DFT results

Task: estimate the r2SCAN meta-GGA result for interstitial hydrogen near the interface between amorphous Y2O3 and the underlying amorphous SiO2 (amorphous SiO2 layer, 2.0 Å away from interface 1, bonded to 1 oxygen when the charge is +1 and to 1 silicon when it is -1) (remark: one site in one model; a metastable level in HSE06; includes a wider rearrangement of the stack; the H stays a proton, with its electrons on the stack's own atoms; not converged with the cell's size; the same calculation in HSE06 missed its lab check).
Answer: Fermi level above the amorphous Y2O3 VBM at which charge states 0 and -1 have equal formation energy 0.63 eV